Simulation summary

orthorhombic Cu1 O4 Pd3 [#53], temperature: 300 by HSE06 (remark: without scattering by spins) => BTE-calculated κ_latt in the direction of easiest heat flow at 300 K (DFT-HSE06) 79.69 W/(m·K), direction-averaged LTC in the isotopically pure limit at 300 K (phonon BTE at the HSE06 level) 81.12 W/(m·K), lattice thermal conductivity along the a axis at 300 K from the Boltzmann transport equation with HSE06 79.69 W/(m·K), lattice thermal conductivity κ_b at 300 K from HSE06 BTE calculations 67.32 W/(m·K), κ_L along c at 300 K (HSE06, phonon BTE) 75.75 W/(m·K)
monoclinic dinickel trioxide [#12], temperature: 300 by HSE06 (remark: without scattering by spins) => BTE-calculated κ_latt in the direction of easiest heat flow at 300 K (DFT-HSE06) 40.86 W/(m·K), direction-averaged LTC in the isotopically pure limit at 300 K (phonon BTE at the HSE06 level) 24.29 W/(m·K), lattice thermal conductivity along the a axis at 300 K from the Boltzmann transport equation with HSE06 14.67 W/(m·K), lattice thermal conductivity κ_b at 300 K from HSE06 BTE calculations 40.86 W/(m·K), κ_L along c at 300 K (HSE06, phonon BTE) 11.29 W/(m·K)
Pb2CuGaO4 [P21/c], temperature: 300 by HSE06 => BTE-calculated κ_latt in the direction of easiest heat flow at 300 K (DFT-HSE06) 1.10 W/(m·K), direction-averaged LTC in the isotopically pure limit at 300 K (phonon BTE at the HSE06 level) 0.82 W/(m·K), relative contribution of four-phonon processes to the scattering of heat-carrying modes at 300 K, from the Boltzmann transport equation with HSE06 20.4 %, mean free path above which phonons carry half of the heat at 300 K (Boltzmann transport, HSE06) 11.3 nm, lattice thermal conductivity along the a axis at 300 K from the Boltzmann transport equation with HSE06 0.96 W/(m·K), lattice thermal conductivity κ_b at 300 K from HSE06 BTE calculations 0.83 W/(m·K)
tetragonal ordered Ge0.5Si0.5O2 [#82], temperature: 300 by HSE06 => BTE-calculated κ_latt in the direction of easiest heat flow at 300 K (DFT-HSE06) 11.59 W/(m·K), direction-averaged LTC in the isotopically pure limit at 300 K (phonon BTE at the HSE06 level) 10.60 W/(m·K), relative contribution of four-phonon processes to the scattering of heat-carrying modes at 300 K, from the Boltzmann transport equation with HSE06 41.9 %, mean free path above which phonons carry half of the heat at 300 K (Boltzmann transport, HSE06) 17.5 nm, lattice thermal conductivity along the a axis at 300 K from the Boltzmann transport equation with HSE06 11.59 W/(m·K), lattice thermal conductivity κ_b at 300 K from HSE06 BTE calculations 11.59 W/(m·K)